First-principles data

GGA-PBEsol gives Mg6AlGe (space group P4/mmm) an E_form of -0.05 eV per atom. WC gives Sc2GaN3 (space group C2/m) (remark: doubtful: it includes the strain energy of another functional's geometry) an E_form of -1.67 eV per atom.